Simulation summary

With PBEsol, we obtain for Sr4SbAs (space group P4/mmm) a C33 of 70.02 GPa, a C44 of 12.04 GPa, an isotropically averaged Drude plasma energy of 2.948 eV, an ωp (basal plane) of 2.920 eV, a c-axis Drude plasma frequency of 3.003 eV and a ρ0λ averaged over transport directions of 28.39 10⁻¹⁶ Ω m².